First-principles data

Formula	Case	Theory	Density of electronic states g(E) within roughly 0.4 eV on either side of the Fermi level [states/eV per atom]
black P	N_P defect, 1-in-24 replacement	rev-vdW-DF2	0.068